formula  space group  case  theory  remark  result
Sc<sub>8</sub>As<sub>3</sub>Te<sub>4</sub>S  No. 166  -  r2SCAN  -  lattice constant a 7.910 Å; lattice constant c 19.98 Å
Sc<sub>2</sub>Pt<sub>10</sub>SbAs  No. 139  -  HSE06  doubtful: it includes the strain energy of another functional's geometry  formation energy -0.94 eV per atom
LaBiO<sub>2</sub>Se  No. 11  -  mTASK  -  computed band gap 3.68 eV
ScPtAl  No. 62  -  SevenNet-l3i5 (machine-learned potential)  -  shear modulus (Hill average) 20.29 GPa; Young's modulus (Hill average) 57.86 GPa; Poisson's ratio (Hill average) 0.426; longitudinal speed of sound in a polycrystal 4.351 km/s; transverse speed of sound in a polycrystal 1.565 km/s; elastic Debye temperature 202.6 K
CoPdSb<sub>2</sub>  No. 164  -  HSE12  -  density of states within about 0.4 eV of the Fermi level 0.396 states/eV per atom
Mg4PbP2As2  P4/mmm  Ge substituting for As (4-fold site), 1 in 8  r2SCAN+rVV10  -  density of states within about 0.4 eV of the Fermi level 0.424 states/eV per atom
gold  No. 166  (0001) surface, 4.8 Å thick film  HSE06  -  density of states within about 0.2 eV of the Fermi level 0.245 states/eV per atom
HfMoFe<sub>4</sub>  No. 216  neutral antisite molybdenum on the hafnium sublattice (Mo<sub>Hf</sub>), 24 atoms per supercell, pure elements as reference  MS0  doubtful  formation energy 0.67 eV
La3RhPt2Sn3  P31m  neutral Pt interstitial, 27-atom cell  rMS-RPBEl  -  density of states within about 0.4 eV of the Fermi level 0.434 states/eV per atom
Co<sub>4</sub>Pt<sub>3</sub>Ni  No. 71  -  PBEsol  -  bulk modulus 247 GPa
B2 ruthenium monosilicide  -  iridium dopant on a ruthenium site (Ir<sub>Ru</sub>), site fraction 1/16  BEEF-vdW  -  density of states within about 0.4 eV of the Fermi level 0.249 states/eV per atom
Bi2STeI2  -  sheet  HSE06  -  lattice constant a 4.281 Å; lattice constant b 7.563 Å; height between the outermost atoms 3.879 Å